Simulation summary

DFT (r2SCAN) predicts that a neutral vanadium vacancy defect (Va_V) in triclinic Mg₂V₂O₇ (2i, frac. coords. 0.46 0.15 0.36, μ_V at the V-rich limit) has an E_form of 11.62 eV.
DFT (r2SCAN) predicts that a (001)-oriented surface of intermetallic MgIr₃Ga₂ (P4/mmm) (a half-occupied layer of Ir termination above Ga) has a vacuum work function of 4.20 eV.
DFT (r2SCAN) gives the Cu_Ni + Ni_Cu antisite pair in intermetallic Ni₁₅CuAl₄ (P4/mmm) (charge: 0) a close anti-site pair energy of -0.09 eV.
r2SCAN+U predicts that a (110)-oriented surface of C2/c clinoferrosilite (FeSiO₃) (O termination above Fe) has a mean in-plane tensile surface stress of 1.6 N/m.